| crystal | symmetry | method | average volume per atom [Å^3/atom] |
|---|---|---|---|
| O₃₂PPt₈ReS₆ | P4̄ | DFT (r2SCAN) | 13.9 |
| NbO2F | C2/c | DFT (r2SCAN) | 13.6 |